Calculated properties

AlInN$_{2}$ (P3m1), ε_[0001] = +3%, uniaxial by GGA-PBEsol → average transverse strain -0.753 %
V$_{6}$As$_{3}$P (Cmc2$_{1}$) by GGA-PBE → average volume per atom 14.4 Å³ per atom
NbV$_{2}$TiO$_{8}$ (Pm), ε_[001] = +1.5%, uniaxial by GGA-PBEsol → magnetization M 0.21 μB per atom
TaSc$_{2}$KO$_{6}$ (P4mm) by GGA-PBE (remark: doubtful) → CBM effective mass 0.98 m₀
Sn$_{2}$Ge$_{3}$Si$_{3}$ (Cm), ε_[001] = -0.8%, uniaxial by LDA → average volume per atom 24.1 Å³ per atom
Ga$_{2}$InAsSb$_{2}$ (Cm), ε_[100] = +0.8%, uniaxial by GGA-PBEsol → longest Sb bond length in the first coordination shell 2.822 Å, average transverse strain -0.181 %
Zr$_{2}$HfN$_{3}$ (P2/m) by r²SCAN → formation energy from the elements -1.93 eV/atom
rhombohedral antimony, uniaxially strained by +2% along [11-20], zero transverse strain by GGA-PBEsol (remark: doubtful: the average over energy may be far from the value at the Fermi level itself, and can even change the other way) → DOS within ~0.2 eV of E$_{F}$ 0.069 states/eV per atom